Calculated properties

amorphous InGaZnO<sub>4</sub> with a low mass density of 5.53 g cm⁻³, O atom (bonded to 2 In and 1 Ga; 2.13 Å from the defect) at interstitial H (charge +1; as a hydroxyl; nearest metals In at 2.6 Å, In at 2.6 Å, In at 2.7 Å, Ga at 2.8 Å and Ga at 2.8 Å) by r2SCAN meta-GGA (remark: not checked against measurements; a learned potential made the glass; includes a lasting rearrangement of the glass; without the cell's charged background, about 0.2 eV higher per unit of positive charge; with the core hole its sign may differ) => initial-state oxygen 1s core-electron binding energy minus its mean value in the film without defects 0.28 eV, initial-state O 1s core-level binding energy shift relative to the same atom in the defect-free structure -0.10 eV